Calculated properties

According to HISS, a vacancy of Ge next to interstitial Li in diamond-cubic Ge (Fd-3m) (net spin 1 μB at charge -2 and 0 μB at charge -3) (remark: this method missed its lab check) has a triple acceptor level (−2/−3) above E$_v$ of 0.69 eV and a triple acceptor level (−2/−3) below E$_c$ of 0.37 eV.
At the r²SCAN+rVV10 on r²SCAN geometries level, decohesion at a (111) layer of chromium atoms substituting for rhodium in rhodium (Fm-3m) (1 Cr per 4 primitive in-plane unit cells (planar density 4.0 × 10¹⁴ cm⁻²), electrically neutral cell, fracture plane between layers initially 2.19 Å apart) (remark: not checked against measurements; r2SCAN probably overstates the clean faces' magnetism) shows an ideal work of separation to form two relaxed surfaces of 5.34 J/m2.
At the HSE06-D3(BJ)//r²SCAN+rVV10 level, the ligand transfer F* + Ga(CH3)3 → CH3* + GaF(CH3)2, which hands CH3 to a top Sc atom (originally bonded to 5 F) on five-coordinate site of ScF$_3$(100) (surface unit cell of 1.62 nm²) (remark: r2SCAN+rVV10 missed its lab check on barriers; a lower path may exist) shows an activation energy E$_a$, referenced to the adsorbed state of 1.23 eV, a relative energy of the transition state, with the separated reactants as zero of -0.05 eV, an E$_a$,rev (from the adsorbed products) of 0.21 eV and an overall energy barrier, desorption included (largest energy rise from any state to any later state) of 2.80 eV.
At the G0W0@ωB97X-D3(BJ)//ωB97X-D3(BJ) level, gaseous Cr(acac) (name: (acetylacetonato)chromium) (remark: not checked against measurements) shows a binding energy of the occupied level numbered 1 from the HOMO, degenerate sets counted once of 6.2 eV, a binding energy of the occupied level numbered 2 from the HOMO, degenerate sets counted once of 7.0 eV, a binding energy of the occupied level numbered 3 from the HOMO, degenerate sets counted once of 7.4 eV, a binding energy of the occupied level numbered 4 from the HOMO, degenerate sets counted once of 8.5 eV, a binding energy of the occupied level numbered 5 from the HOMO, degenerate sets counted once of 8.6 eV and a binding energy of the occupied level numbered 6 from the HOMO, degenerate sets counted once of 9.9 eV.